First-principles data

At the r2SCAN meta-GGA level, an extra Ge atom in hydrogenated amorphous silicon, with 10% H (charge 0, mean over cells) (remark: not checked against measurements; a learned potential made the glass; a saddle is unconfirmed; an electronic state is unsure; may be too low, as a lower state was found) shows a barrier to diffuse 10 Å from its lowest-energy site of 2.48 eV. According to r2SCAN meta-GGA, amorphous MgAl$_2$O$_4$ with one added Ir atom (in charge state 0, mean value across supercells) (remark: not checked against measurements; a learned potential made the glass; a lower path may be missing) has a barrier to diffuse 10 Å from its lowest-energy site of 2.55 eV. At the r²SCAN+rVV10 on r²SCAN geometries level, amorphous WO$_3$ with one added Mo atom (in charge state +6, mean value across supercells) (remark: not checked against measurements; a learned potential made the glass; a saddle is unconfirmed; a lower path may be missing; the glass settles at the lowest site, which raises the barrier) shows a barrier to diffuse 10 Å from its lowest-energy site of 3.29 eV. At the DD-PBE0 on r²SCAN geometries level, amorphous AlN with one added Ir atom (in charge state +1, mean value across supercells) (remark: not checked against measurements; a learned potential made the glass; a lower path may be missing; an electronic state is unsure) shows a barrier to diffuse 10 Å from its lowest-energy site of 3.68 eV. According to HSE06 on r²SCAN geometries, an extra Ga atom in amorphous La2Si2O7 (charge +3, mean over cells) (remark: not checked against measurements; a learned potential made the glass; a lower path may be missing) has a barrier to diffuse 10 Å from its lowest-energy site of 3.33 eV. At the PBEsol on r²SCAN geometries level, an extra Y atom in hydrogenated amorphous silicon carbonitride (SiCN:H) with 21% H (charge +1, mean over cells) (remark: not checked against measurements; the glass is a bond-switching model; the guest binds to a flaw of the glass in some cells; the glass settles at the lowest site, which raises the barrier; a lower path may be missing) shows a barrier to diffuse 10 Å from its lowest-energy site of 3.72 eV. According to HSE06 on r²SCAN geometries, amorphous HfAl$_2$O$_5$ with one added Co atom (in charge state 0, mean value across supercells) (remark: not checked against measurements; a learned potential made the glass; charge or spin leaves the guest in some cells; an electronic state is unsure) has a barrier to diffuse 10 Å from its lowest-energy site of 2.35 eV. According to PBEsol on r²SCAN geometries, amorphous TiO$_2$ with one added Ga atom (in charge state +3, mean value across supercells) (remark: not checked against measurements; a learned potential made the glass; a lower path may be missing) has a barrier to diffuse 10 Å from its lowest-energy site of 1.96 eV. At the DD-PBE0 on r²SCAN geometries level, amorphous AlN with one added Sb atom (in charge state +1, mean value across supercells) (remark: not checked against measurements; a learned potential made the glass; a lower path may be missing) shows a barrier to diffuse 10 Å from its lowest-energy site of 5.59 eV. At the r²SCAN+rVV10 on r²SCAN geometries level, an extra Zr atom in hydrogenated amorphous silicon nitride (SiN:H) with 20% H (charge 0, mean over cells) (remark: not checked against measurements; the glass is a bond-switching model; a lower path may be missing; a saddle is unconfirmed; the guest binds to a flaw of the glass in some cells) shows a barrier to diffuse 10 Å from its lowest-energy site of 5.19 eV. At the HSE06 on r²SCAN geometries level, one Ag atom inserted into an a-C:H network containing 36% hydrogen (in charge state +1, mean value across supercells) (remark: not checked against measurements; the glass is a bond-switching model) shows a barrier to diffuse 10 Å from its lowest-energy site of 1.35 eV. According to DD-PBE0 on r²SCAN geometries, amorphous GeSe with one added Rh atom (in charge state 0, mean value across supercells) (remark: not checked against measurements; a learned potential made the glass; charge or spin leaves the guest in some cells; an electronic state is unsure) has a barrier to diffuse 10 Å from its lowest-energy site of 1.79 eV. At the DD-PBE0 on r²SCAN geometries level, an isolated Ni atom dissolved in a-SiOₓ of composition x = 1.75 (in charge state 0, mean value across supercells) (remark: not checked against measurements; the glass is a bond-switching model; an electronic state is unsure) shows a barrier to diffuse 10 Å from its lowest-energy site of 2.35 eV. At the PBEsol on r²SCAN geometries level, an extra Na atom in amorphous HfAl2O5 (charge +1, mean over cells) (remark: not checked against measurements; a learned potential made the glass; a lower path may be missing) shows a barrier to diffuse 10 Å from its lowest-energy site of 2.19 eV. According to r²SCAN+rVV10 on r²SCAN geometries, an extra Co atom in amorphous SnO2 (charge +2, mean over cells) (remark: not checked against measurements; a learned potential made the glass; a lower path may be missing) has a barrier to diffuse 10 Å from its lowest-energy site of 2.63 eV. According to DD-PBE0 on r²SCAN geometries, amorphous GeO$_2$ with one added Rh atom (in charge state +1, mean value across supercells) (remark: not checked against measurements; a learned potential made the glass) has a barrier to diffuse 10 Å from its lowest-energy site of 1.21 eV.